Simulation summary

formula, symmetry, system, method, remark, result, lab value
Sc₈PdCu₂, C2/m, "(110)-oriented surface, slab thickness = 13.4 Å", DFT (r2SCAN), -, E_surf 1.53 J/m^2, -
monoclinic ruthenium tetraphosphide, -, "(010)-oriented surface, slab thickness = 7.0 Å", HSEsol, -, calculated min. direct gap 0.830 eV, "bulk RuP4 (r, CdP4 type, P21/c): band gap 0.38 eV (powder, 300 to 500 K, thermal gap, twice the resistivity activation energy, resistivity vs temperature)"
MgRhSb, F-43m, "Sn_Mg center, on 1 of 8 sublattice sites", DFT (r2SCAN), -, density of states within about 0.4 eV of the Fermi energy 0.537 states/eV per atom, -
BaIr, R-3m, -, r2SCAN+rVV10, doubtful, spin polarization ratio near the Fermi energy -19.38 %, -
AuCuSn₂, P1, "Ga_Sn center (site 3 of 6), on 1 of 12 sublattice sites", DFT (PBEsol), -, a-axis length 4.169 Å; b-axis length 5.287 Å; lattice constant c 11.15 Å; mean distance between the dopant and its 6 nearest neighbours 2.690 Å; ΔV_atom/V_atom -1.649 %, -
IrNi₂, I4/mmm, "Pt_Ir center, x_Pt = 20%", optB86b-vdW, doubtful, net μ_spin per cell 0.003 μ_B; highest spin magnetic moment among all atomic sites 0.000 μ_B, -
BaNiCu2, R3m, "(11-20) surface, 10.4 Å film", DFT (LDA), -, density of states within about 0.2 eV of the Fermi energy 0.547 states/eV per atom, -
Y₂Cu₄SnGe₃, C222, "Li_Cu center (site 3 of 3), on 1 of 12 sublattice sites", DFT (PBEsol), -, a-axis length 5.776 Å; b-axis length 5.787 Å; lattice constant c 10.35 Å; mean distance between the dopant and its 5 nearest neighbours 2.524 Å; ΔV_atom/V_atom 0.279 %, -
CdHg₅SeTe₅, P1, "Cl_Te center (site 1 of 5), on 1 of 10 sublattice sites", MACE-MPA-0+D3(BJ) (machine-learned potential), -, ΔE_sub -0.65 eV, -
Ir₃Co, Imm2, "(100)-oriented surface, slab thickness = 8.1 Å", DFT (r2SCAN), -, density of states within about 0.2 eV of the Fermi energy 1.092 states/eV per atom; spin polarization ratio near the Fermi energy -23.99 %; highest spin magnetic moment among all atomic sites 2.239 μ_B, -
ZrTaSn2Se8, P2/m, -, r2SCAN+D3(BJ), -, density of states within about 0.4 eV of the Fermi energy 0.228 states/eV per atom, -
NbCoNiAl, F-43m, "(110) surface, 4.2 Å film", PBEsol+SOC, -, vacuum work function 4.50 eV, -
HgZn3SeTe3, Amm2, "In substituting for Zn (next to 1 Se and 3 Te), 1 in 12", AM05, doubtful: it includes the strain energy of another functional's geometry, ΔE_sub 0.78 eV, -
Be2ZnSe3, Cc, "(010) surface, 11.3 Å film", DFT (r2SCAN), -, E_surf 0.49 J/m^2, -
Pt5Se6Te4, P-1, "neutral Pt-on-Te antisite (site 1 of 2), 30-atom cell, from the pure elements", DFT (LDA), doubtful: it includes the strain energy of another functional's geometry, formation energy 1.70 eV, -
Cu2SnTe3, Cm, "Zn substituting for Cu, 1 in 10", DFT (r2SCAN), -, density of states within about 0.4 eV of the Fermi energy 0.313 states/eV per atom, -